Computed values

formula	symmetry	functional	volume per atom [Å³ per atom]
Li2Ca2Mg15	R-3m	r²SCAN	24.9
NaMoO2	R-3m	r2SCAN+rVV10	10.4
Ni3CuAl2	P-3m1	GGA-PBE	11.8
Cs2MgMnF6	P4/mmm	HSE06	15.7